We ran rev-vdW-DF2//r2SCAN+rVV10 on the reaction SiH3CH3(g) → SiH2CH3* + H* (dissociative adsorption) at the two atoms of one dimer (bare Ge and bare Ge) on H-terminated Si(001)-(2×1) except at the reaction site (in-plane supercell area 2.36 nm²) (remark: r2SCAN+rVV10 missed its lab check on barriers) and found that its activation barrier relative to the adsorbed state is 0.63 eV, its apparent barrier referenced to separated reactants is 0.21 eV, its barrier for the reverse reaction is 1.78 eV and its energetic span of the reaction path (largest rise from any state to a later one) is 0.63 eV. When a freestanding 1.53 nm (111) film of cobalt disilicide in Fm-3m, #225 ([1-21] transport at 300 K, 15 atomic layers, two Si-terminated surfaces with an as-cut outer Si–Co interlayer distance of 0.77 Å) is calculated with RPBE on rescaled r2SCAN geometries (remark: not checked against measurements), the ballistic Landauer conductance per width is 15.3 G₀/nm, the conductance per unit cross-section in the ballistic limit is 0.764 ×10¹⁵ S/m², the ballistic G/A as a fraction of the bulk value is 0.958 and the σ/σ_bulk in the constant relaxation time approximation with τ = τ_bulk is 0.802. When MoCl2_ads on molybdenum (321) is calculated with rev-vdW-DF2 (remark: some starts fell apart, so it may be short-lived), the net atoms-in-molecules (AIM) charge of the adsorbate is -0.86 e, the work-function difference between the surface with and without the adsorbate, one adsorbate per 1.11 nm² is 0.15 eV and the top harmonic vibrational frequency of the adsorbed species is 270 cm⁻¹. We ran r²SCAN on an O atom (bonded to 4 In; 2.77 Å from the defect) at an O vacancy holding one H (charge -1; as H on metal; the missing O was bonded to 3 In; nearest metals Ga at 1.6 Å, In at 2.1 Å, In at 2.1 Å, In at 2.2 Å and In at 3.9 Å) in amorphous InGaZnO_x (In/Ga/Zn molar ratio 10/1/1) (remark: not checked against measurements; a learned potential made the glass; it may ionize in a larger cell; metals trap two of the electrons, and in HSE06 such forms are almost never as stable as charge +1; without the cell's charged background, about 0.2 eV higher per unit of positive charge; with the core hole its sign may differ) and found that its initial-state ΔBE(O 1s) vs. the O mean in the defect-free film is 0.07 eV and its initial-state oxygen 1s core-electron binding energy minus that of the same atom without the defect is -0.19 eV. We ran r²SCAN on the (F_i + F_C) complex in 4H-silicon carbide in P63mc, #186 (4H polytype, charge +2, on the C site with 4 Si at 1.89 Å, atom: F with 2 Si at 1.76 to 1.80 Å and 1 F at 2.03 Å, part of the defect) and found that its F Bader charge q (ground state) is -0.94 e. When an isolated pair of neutral Mg and Mn atoms (lowest electronic state found, relative to the separate atoms) is calculated with scalar-relativistic LDA (remark: not checked against measurements), the E_int at R = 1 Å is 58.69 eV, the E_int at R = 1.1 Å is 37.23 eV, the E_int at R = 1.2 Å is 24.16 eV, the E_int at R = 1.3 Å is 15.94 eV, the E_int at R = 1.4 Å is 10.78 eV and the E_int at R = 1.5 Å is 7.460 eV. We ran r2SCAN with HSE06 band edges on vanadium incorporated on the gallium sublattice in zinc blende gallium arsenide in F-43m, #216 (at the chemical-potential limit giving the lowest formation energy, Δμ(V) = -1.33 eV, Δμ(Ga) = -0.9 eV (elemental references)) (remark: the defect may not keep this charge in a larger cell; not checked against measurements) and found that its E_f(q = -2, EF = E_VBM) is 4.67 eV. When an O atom (bonded to 3 In and 1 Ga; 3.87 Å from the defect) at interstitial H (charge -1; as a hydroxyl; nearest metals In at 2.5 Å, In at 2.7 Å, In at 2.7 Å, In at 2.7 Å and In at 2.8 Å) in In-Ga-O in the amorphous phase (In:Ga at. ratio 3:1) is calculated with r²SCAN (remark: not checked against measurements; a learned potential made the glass; it may ionize in a larger cell; metals trap two of the electrons, and in HSE06 such forms are almost never as stable as charge +1; without the cell's charged background, about 0.2 eV higher per unit of positive charge; with the core hole its sign may differ), the initial-state ΔBE(O 1s) vs. the O mean in the defect-free film is -0.48 eV and the initial-state oxygen 1s core-electron binding energy minus that of the same atom without the defect is -0.05 eV. When the N-for-O substitution in amorphous In-Zn oxide with 1 In to every 3 Zn (at an O site with original Zn–O bond lengths of 1.92, 1.96, 1.99 and 2.02 Å) is calculated with HSE (remark: a learned potential made the glass; not checked against measurements, and a related check on crystals missed; one site in one model), the reaction energy Er for occupying the vacant O site from ½N2 (charge state going from 0 to -1, electron chemical potential at the CBM, negative if downhill) is 1.20 eV and the reaction energy Er for occupying the vacant O site from ½N2 (charge state going from +2 to -1, electron chemical potential at the CBM, negative if downhill) is 1.92 eV. We ran r2SCAN+rVV10 on a C atom (in C4H12N2Sn; bonded to 3 H and N; one of 4 alike) of reacted Sn(NMe2)4 (split into C4H12Cl2N2Sn (with Cl2 from the slab, with no bond to the surface) and 2 × C2H6N (on Si)) on (2×1)-reconstructed Si(100) surface with each dimer atom capped by one Cl (surface coverage 0.85 nm⁻²) (remark: other products may be lower) and found that its shortest C-H bond distance is 1.09 Å, its longest C–H bond length is 1.10 Å, its bond length d(C-N) is 1.45 Å and its perpendicular height above the outermost heavy atom of the adsorbate-free substrate is 3.6 Å. When the gas-phase dissociative ionization e⁻ + SiCl2(NMe2)2 → SiCl2(NMe2) + NMe2⁺ + 2 e⁻ is calculated with PBE0-D3(BJ)//ωB97X-D3(BJ) (remark: not checked against measurements; a ground state's spin is unsure; the ion is taken intact, though it has a lower isomer), the thermodynamic threshold (T = 0 K) is 12.65 eV. When an In atom (bonded to 6 O; 3.60 Å from the defect) at interstitial H (charge +1; as a hydroxyl; nearest metals In at 2.3 Å, In at 2.6 Å, In at 2.7 Å, In at 2.7 Å and Ga at 3.0 Å) in amorphous InGaZnO_x (In/Ga/Zn molar ratio 2/2/1) is calculated with r²SCAN (remark: not checked against measurements; a learned potential made the glass; includes a lasting rearrangement of the glass; without the cell's charged background, about 0.2 eV higher per unit of positive charge; with the core hole its sign may differ), the initial-state ΔBE(In 1s) vs. the In mean in the defect-free film is -0.16 eV and the initial-state indium 1s core-electron binding energy minus that of the same atom without the defect is -0.01 eV. When P on Si's site in HfSiO4 in I41/amd (net spin 1 μB at charge -4 and 0 μB at charge -5) is calculated with HISS (remark: it has rearranged away from the named sites; one charge is never the lowest (negative U); an unsure charge correction; such values missed their lab check), the vertical photoionization energy for electron emission from charge state -5 is 2.97 eV and the Eem for hole capture at q = -5 (vertical, if radiative) is 5.23 eV. When a C atom (bonded to O and Co, and to Ti of the surface) of intact adsorbed CoCp(CO)2 on clean TiN(100) surface (surface coverage 0.86 nm⁻²) is calculated with RPBE ΔSCF on r2SCAN+rVV10 geometries (remark: not checked against measurements; partly dissociated, with a bond stretched by over 18%), the C 1s core-level shift relative to C bonded to O and Co in gas-phase CoCp(CO)2, after adding the work function of the adsorbate-free surface is -4.12 eV. When carbon impurity at the Σ5 (310)[001] symmetric tilt boundary in fcc copper (solute in interstitial positions, 2.47 per nm² of boundary area) is calculated with r²SCAN, the min. C-Cu interatomic distance, d_min is 1.94 Å, the Bader-analysis charge state of the carbon solute (negative = electrons gained) is -1.05 e and the normal expansion relative to the clean grain boundary is 0.11 Å. When ZrCp(NMe2)3 adsorbed on bare Pt(111) (adsorbed without dissociation, 0.94/nm²) is calculated with r2SCAN+rVV10, the net QTAIM charge of the adsorbate is 0.61 e and the change in surface work function due to the adsorbate is -2.42 eV. When an O atom (bonded to 1 In, 1 Ga and 2 Zn; 2.89 Å from the defect) at an O vacancy (charge 0; the missing O was bonded to 2 In and 2 Zn; nearest metals Zn at 1.7 Å, Zn at 1.8 Å, In at 2.4 Å, In at 2.7 Å and Zn at 2.7 Å) in amorphous InGaZnO_x (In/Ga/Zn molar ratio 5/1/3) is calculated with r²SCAN (remark: not checked against measurements; a learned potential made the glass; with the core hole its sign may differ), the initial-state ΔBE(O 1s) vs. the O mean in the defect-free film is 0.36 eV and the initial-state oxygen 1s core-electron binding energy minus that of the same atom without the defect is 0.11 eV. When Mo_Al in ruthenium aluminide in Pm-3m, #221 is calculated with r2SCAN + defect scattering theory (remark: not checked against measurements), the dilute-limit defect resistivity per at.% is 4.90 μΩ cm per at.%. When bis(ethylcyclopentadienyl)ruthenium adsorbed on a full inhibitor layer of benzotriazole (bound by benzotriazole + OH* → C6H4N3* + H2O; 2.1 per nm²), less one molecule per cell, on amorphous SiO2 with 4.1 OH/nm² (at a gas pressure of 10 Pa, in a 1.45 nm² simulation cell) is calculated with transition-state theory on HSE06-D3(BJ)//r2SCAN+rVV10 (remark: not checked against measurements; a better pose may have been missed; one patch of a glass that a learned potential made; the reference layer relaxed to a lower form; the slab has a lower form; with estimated vibrations), the lg θeq for molecular adsorption at 250 °C, with no reactions considered is -6.2. When the reaction CH3C(CH2)N* → CH3C(CH)N* + H* on Si-terminated Mo3Si(110) is calculated with optB88-vdW//rev-vdW-DF2 (remark: the same calculation in rev-vdW-DF2 missed its lab check), the activation energy (Ea) relative to the adsorbed reactant state is 0.99 eV. We ran r²SCAN on a Zn atom (bonded to 4 O at 1.96 to 2.05 Å) in InGaZnO4 quenched into the amorphous state at 3 K ps⁻¹ (melt-quench model no. 4, without defects) (remark: such values missed their lab check; a learned potential made the glass) and found that its ⁶⁷Zn quadrupolar coupling constant C_Q is -22.2 MHz and its EFG asymmetry parameter η is 0.71. We ran r2SCAN + Kubo-Greenwood on PBEsol geometries on boron atoms randomly occupying silicon lattice sites in nickel monosilicide in Pnma, #62 (6.2 defects per 100 lattice sites, i.e. 12% of the Si sublattice, static lattice, directionally averaged) (remark: not checked against measurements; the extrapolation to zero broadening is over 20% unsure; a cell changed shape, which a film might not allow) and found that its residual resistivity ρ0 is 20.0 uOhm cm and its specific residual resistivity of the defects ρ0/c is 3.2 μΩ cm per % of sites. When the gas-phase dissociative electron attachment e⁻ + RhMe → Rh + CH3⁻ is calculated with CCSD(T)//ωB97X-D3(BJ) (remark: not checked against measurements; a ground state's spin is unsure; an atom's spin-orbit lowering may be too small), the thermodynamic threshold (T = 0 K) is 2.31 eV. When an Mg atom dissolved interstitially in amorphous Zr2Al2O7 (q = +2 e, Fermi level in mid-gap, arithmetic mean over the global-minimum sites of the cells) is calculated with r2SCAN+rVV10 on r2SCAN geometries (remark: not checked against measurements; a learned potential made the glass), the insertion energy relative to bulk Mg is -2.98 eV and the insertion energy relative to an isolated Mg atom is -4.79 eV.